Calculated properties

With DFT (r2SCAN), we obtain for Ca3LaAlAs4 (#9) a volume of 26 Å³/atom.
Calculations on IrPtSnSiSb (#4) with r²SCAN+rVV10 yield a volume of 19 Å³/atom.